Task: estimate the r2SCAN result for Ag3CuZnBeSi2Se7S (P1, no. 1).
Answer: average volume per atom 22.0 Å3/atom

Task: estimate the optB86b-vdW result for Ge4SeS7 (Cc).
Answer: formation energy per atom -0.32 eV per atom

Task: estimate the r2SCAN result for SrBiTi2O6 (Fm-3m).
Answer: minimum plasma energy over polarizations 3.76 eV, ratio of the second-largest to the largest principal plasma energy 1, flat-surface absorptance averaged over the solar spectrum 63 %, visible light transmittance of a film 10 nm thick 90 %, −Re(ε)/Im(ε) at a wavelength of 633 nm 0.00 and optical reflectance for 633 nm light 9 %

Q: What does r2SCAN give for Ni3GeO8 (R-3m, no. 166)?
A: The magnetization M is 0.00 μ_B/atom.

Task: estimate the HSE06 result for half-Heusler HfPtGe (F-43m, no. 216).
Answer: calculated direct gap E_g^dir 2.02 eV

Task: estimate the rev-vdW-DF2 result for BeAlB4 (Cmcm, no. 63).
Answer: magnetization M 0.00 μ_B/atom

Q: What does r²SCAN+rVV10 give for Ga4GeS4 (I-4, no. 82)?
A: The average volume per atom is 21.8 Å3/atom.

Task: estimate the r²SCAN's bands fitted to HSE06's (with spin-orbit coupling) result for indium monosulfide (Pnnm, no. 58) (temperature: 600, bands: hse06, carriers: electrons, doping: 19).
Answer: bandgap of the input band structure (HSE06 with SOC) 2.20 eV

Task: estimate the r2SCAN result for HgTaS2 (P63/mmc, no. 194) (wavelength: 633, thickness: 10).
Answer: minimum plasma energy over polarizations 0.83 eV, ratio of the second-largest to the largest principal plasma energy 1, transparency bandwidth above the lowest plasmon energy 0.63 eV, optical reflectance for 633 nm light 34 %, −Re(ε)/Im(ε) at a wavelength of 633 nm 0.00 and lightness in CIE L*a*b* colour space 66

Task: estimate the HSE06 result for CsBaBiUO7 (Imma, no. 74).
Answer: formation energy per atom -2.32 eV per atom

Task: estimate the PBE0 result for double perovskite strontium aluminum tantalate (Fm-3m, no. 225).
Answer: static k value 24.3
Measurements on Sr2AlTaO6 (Fm-3m) find a static permittivity of 12.

Task: estimate the Meep, on r²SCAN with the gap of HSE06 result for YBi7Au4O18 (P1, no. 1).
Answer: metalens zone efficiency at 633 nm 62 %

Task: estimate the r2SCAN result for BeTiN2 (P3m1, no. 156).
Answer: magnetization M 0.00 μ_B/atom

Task: estimate the HSE06 result for Li3CrF6 (Pna21, no. 33).
Answer: average volume per atom 10.1 Å3/atom

Task: estimate the r2SCAN result for the (10-16) surface of La4InO3 (P63/mmc).
Answer: surface energy 0.87 J/m^2

Task: estimate the strained cells' stresses (r²SCAN+rVV10) result for α-SnS (Pnma) (temperature: 300, bands: hse06, carriers: holes, doping: 19).
Answer: input longitudinal modulus for the AMSET calculation 62 GPa

Task: estimate the r2SCAN result for the (100) surface of Hf5BN4 (I4/m).
Answer: surface energy 2.18 J/m^2

Task: estimate the LDA result for BaPdCu (P-6m2).
Answer: average volume per atom 23.1 Å3/atom

Q: What does r²SCAN with independent particles and HSE06's gap, at long wavelengths give for Pb4Lu2O7 (Iba2, no. 45)?
A: The long-wavelength birefringence in the independent-particle approximation is 0.021 and the n(0) (IPA) is 2.23.

Task: estimate the Boltzmann equation in PET-MAD, on a structure that the potential relaxed and DFT didn't result for cadmium diarsenide (I4122, no. 98) (temperature: 300, grain: 50).
Answer: mean LTC at 300 K (phonon Boltzmann equation, machine-learned force field) 3.16 W m-1 K-1, κ_L along the highest-κ_L direction (BTE, MLIP, 300 K) 4.43 W m-1 K-1, min. principal κ_L (300 K, BTE, MLIP) 2.53 W m-1 K-1, κ_ph anisotropy ratio (max/min, 300 K, MLFF + BTE) 1.75, average isotopically pure lattice thermal conductivity at 300 K (BTE, machine-learning potential) 3.18 W m-1 K-1 and mean relative phonon linewidth at 300 K (BTE, machine-learning potential) 1.92 %

Q: What does PBEsol give for Zr6NbN8 (Fm-3m, no. 225)?
A: The modulus of elasticity in shear is 165 GPa and the modulus of elasticity is 403 GPa.

Q: What does r2SCAN give for In7SnO12 (R-3, no. 148)?
A: The modulus of elasticity in shear is 62 GPa and the modulus of elasticity is 167 GPa.

Task: estimate the r2SCAN result for a ZrNb8(3-1-21) slab (P-31m, no. 162).
Answer: surface energy 2.22 J/m^2

Q: What does r2SCAN give for LaZn2Ga2 (I4/mmm, no. 139)?
A: The average volume per atom is 19.5 Å3/atom.

Q: What does r2SCAN give for TiGeSi (C2/c)?
A: The magnetization M is 0.00 μ_B/atom.

Task: estimate the r2SCAN result for Sc6Ni7Ga16 (Fm-3m, no. 225).
Answer: spin polarization of the current (negative for minority spin) 0.00 %, smallest principal plasma frequency 2.36 eV, free-carrier plasma frequency along the direction where it is highest 2.36 eV, ρλ product 23.3 10⁻¹⁶ Ω m², resistivity–mean free path product along the most favorable axis 23.3 10⁻¹⁶ Ω m² and highest ρλ among the transport axes 23.3 10⁻¹⁶ Ω m²

Task: estimate the r2SCAN result for CaAlBS4 (Ama2).
Answer: bulk modulus B_0 48 GPa

Q: What does HSE06 give for IrAl5As4Te2 (P42/mmc, no. 131)?
A: The calculated direct gap E_g^dir is 0.51 eV.

Q: What does r²SCAN+U, with HSE06's ε∞ give for MgNiP2O7 (P1)?
A: The maximum piezoelectric voltage constant g_33 is 104.4 mV m/N and the maximum thickness-mode coupling k_t² for longitudinal bulk acoustic waves is 5.1 %.

Q: What does PBE0 give for Sr(N3)F (P-6m2, no. 187)?
A: The magnetization M is 0.00 μ_B/atom.

Q: What does r2SCAN give for Sr9Pb3Cu6Sn6Sb2Se32 (R3, no. 146)?
A: The formation energy per atom is -0.98 eV per atom.

Q: What does r2SCAN give for MgNi3B2 (P6222, no. 180)?
A: The r2SCAN square-wire resistivity ρ (w = 8 nm, T = 300 K) is 42.8 μΩ cm.